We ran RPBE on Ni at the fcc Ag Σ9 (221)[1-10] symmetric tilt GB (1 solute atom per 0.76 nm²) (remark: the same calculation in r2SCAN missed its lab check) and found that its ΔE_seg for the most stable segregation site, bulk Ag substitutional reference (negative = attractive) is -0.04 eV.